Calculated properties

BaNdInO4(10-1) surface [No. 14], top layer O, then O and BaInO by DFT (r2SCAN) → vertical relaxation of surface oxygen (negative towards the centre of the slab) -0.05 Å
BaCu2Sb2 [I4/mmm], (116) surface, ending in CuSb2 over Ba3Cu4Sb2 by DFT (r2SCAN) → vertical relaxation of surface copper (negative towards the centre of the slab) -0.49 Å, vertical relaxation of surface antimony (negative towards the centre of the slab) 0.07 Å
K2Sn2O3 [I213], (100) surface, ending in half a plane of K4O2 over O by DFT (r2SCAN) (remark: The ionisation energy lies outside the usual range, so it may be wrong) → vertical relaxation of surface potassium (negative towards the centre of the slab) 0.09 Å, vertical relaxation of surface oxygen (negative towards the centre of the slab) -0.58 Å
SrPdPt(101) surface [No. 74], top layer half a layer of Pt, then Sr by DFT (r2SCAN) → vertical relaxation of surface platinum (negative towards the centre of the slab) -0.14 Å
scheelite gadolinium vanadate(001) surface, top layer 2 O, then GdV by DFT (r2SCAN) → vertical relaxation of surface oxygen (negative towards the centre of the slab) -0.03 Å
SrLaAgTe3(010) surface [No. 63], top layer Sr, then 2 Te by r2SCAN+rVV10 → vertical relaxation of surface strontium (negative towards the centre of the slab) -0.75 Å
BaLu2O4(001) surface [No. 62], top layer O, then BaO by DFT (r2SCAN) → vertical relaxation of surface oxygen (negative towards the centre of the slab) -0.24 Å
SrHgSn(10-10) surface [No. 186], top layer half a layer of Sr, then HgSn by DFT (r2SCAN) → vertical relaxation of surface strontium (negative towards the centre of the slab) -0.32 Å
NiMnF6(01-12) surface [No. 148], top layer F, then 2 F by r2SCAN+U → vertical relaxation of surface fluorine (negative towards the centre of the slab) 0.01 Å
La3CrN5(101) surface [No. 140], top layer half a layer of N, then N and La by DFT (r2SCAN) → vertical relaxation of surface nitrogen (negative towards the centre of the slab) -0.47 Å
InWO4(111) surface [No. 65], top layer O, then O and InW by r2SCAN+U → vertical relaxation of surface oxygen (negative towards the centre of the slab) -0.10 Å
FeVO4·H2O [P-1], (010) surface, ending in H (out of OH) over O, H, O (out of OH) and Fe by r2SCAN+U → vertical relaxation of surface hydrogen (negative towards the centre of the slab) -0.48 Å
Sn4(C2O4)(PO4)2 [P21/c], (011) surface, ending in O over SnO, P and SnO by DFT (r2SCAN) → vertical relaxation of surface oxygen (negative towards the centre of the slab) -0.46 Å
Gd4MgRh [F-43m], (110) surface, ending in Mg over Rh, 5 Gd and Gd6Mg2Rh2 by DFT (r2SCAN) → vertical relaxation of surface magnesium (negative towards the centre of the slab) -0.09 Å
AuSn(100) surface [No. 62], top layer Au, then Sn by DFT (r2SCAN) → vertical relaxation of surface gold (negative towards the centre of the slab) -0.21 Å
HgGaSbTe [R3m], (11-20) surface, ending in HgGaSbTe over HgGaSbTe by r2SCAN+rVV10 → vertical relaxation of surface gallium (negative towards the centre of the slab) -0.62 Å, vertical relaxation of surface tellurium (negative towards the centre of the slab) 0.36 Å, vertical relaxation of surface mercury (negative towards the centre of the slab) -0.45 Å, vertical relaxation of surface antimony (negative towards the centre of the slab) 0.18 Å
KCuO2 (potassium cuprate(III)) [No. 63], (100) surface plane, top layer KCuO2, then KCuO2 by DFT (r2SCAN) → vertical relaxation of surface potassium (negative towards the centre of the slab) -0.02 Å, vertical relaxation of surface copper (negative towards the centre of the slab) -0.15 Å, vertical relaxation of surface oxygen (negative towards the centre of the slab) -0.18 Å
Ag2SiS3(010) surface [No. 9], top layer S, then SiS by DFT (r2SCAN) → vertical relaxation of surface sulfur (negative towards the centre of the slab) 0.12 Å
Heusler Cu2MnIn(111) surface, top layer half a layer of Mn, then Cu by DFT (r2SCAN) → vertical relaxation of surface manganese (negative towards the centre of the slab) -0.25 Å
SrB2O4 (strontium metaborate) [No. 60], (102) surface plane, top layer half a layer of O, then half a layer of B2O2, half a layer of SrO2, half a layer of B2O2, half a layer of O and Sr by DFT (r2SCAN) → vertical relaxation of surface oxygen (negative towards the centre of the slab) -0.23 Å
CaPt4Au(110) surface [No. 216], top layer half a layer of Pt, then CaPt2Au by DFT (r2SCAN) → vertical relaxation of surface platinum (negative towards the centre of the slab) -0.07 Å
Ba2Bi2O2S3(20-1) surface [No. 12], top layer S, then Bi by r2SCAN+rVV10 → vertical relaxation of surface sulfur (negative towards the centre of the slab) -0.17 Å
stannite-type CuZn2InSe4(001) surface, top layer half a layer of Zn, then 2 Se by DFT (r2SCAN) → vertical relaxation of surface zinc (negative towards the centre of the slab) -1.23 Å
CaNi2As2(101) surface [No. 139], top layer As, then Ni by DFT (r2SCAN) → vertical relaxation of surface arsenic (negative towards the centre of the slab) 0.10 Å
YPSe3S(011) surface [No. 2], top layer Se, then S by r2SCAN+rVV10 → vertical relaxation of surface selenium (negative towards the centre of the slab) -0.51 Å
Ba3ZnAl4(001) surface [No. 59], top layer Ba, then ZnAl2 by DFT (r2SCAN) → vertical relaxation of surface barium (negative towards the centre of the slab) 0.02 Å
Cs3NpO4(OH)2·3H2O(11-1) surface [No. 15], top layer H, then 2 Cs, CsO2, O, OH, 2 H, O3H, H, H and O2H by DFT (r2SCAN) → vertical relaxation of surface hydrogen (negative towards the centre of the slab) 0.02 Å
Ca4IrGa(010) surface [No. 15], top layer 2 Ca, then Ga by DFT (r2SCAN) → vertical relaxation of surface calcium (negative towards the centre of the slab) -0.05 Å
Fe4Al3Ge [P4/mmm], (100) surface, ending in half a plane of Fe over Al3Ge by DFT (r2SCAN) → vertical relaxation of surface iron (negative towards the centre of the slab) 0.04 Å
Li2AlO(BO3) [No. 14], (001) surface plane, top layer O, then B by DFT (r2SCAN) → vertical relaxation of surface oxygen (negative towards the centre of the slab) -0.42 Å
MgNb2S4(130) surface [No. 58], top layer S, then S and 2 Nb by DFT (r2SCAN) → vertical relaxation of surface sulfur (negative towards the centre of the slab) 0.00 Å
YScO3 (yttrium scandate) [No. 62], (121) surface plane, top layer O, then 2 O, O and O by DFT (r2SCAN) → vertical relaxation of surface oxygen (negative towards the centre of the slab) -0.14 Å